Simulation summary

Calculations on Ga on Al's site next to a vacancy of Al in wurtzite AlN (P63mc) (charge -2, spin 1/2, about Cs symmetry, nucleus: Al with 4 N at 1.80 to 1.93 Å, 3.8 Å from the atom with the most spin, mean of 2 alike) with r2SCAN on HSE06 geometries (remark: the isotropic part lacks core polarization) yield an isotropic ²⁷Al hyperfine coupling a of -2.42 MHz and an axial ²⁷Al hyperfine coupling b (A∥ = a + 2b) of 0.29 MHz.
Calculations on Al-site Mg adjacent to Al-site Y in α-aluminum(III) oxide (charge +1, spin 1, about C1 symmetry, nucleus: Al with 6 O at 1.80 to 2.13 Å, 2.13 Å from the atom with the most spin) with r2SCAN on HSE06 geometries (remark: the isotropic part lacks core polarization) yield an isotropic ²⁷Al hyperfine coupling a of -11.1 MHz and an axial ²⁷Al hyperfine coupling b (A∥ = a + 2b) of -0.21 MHz.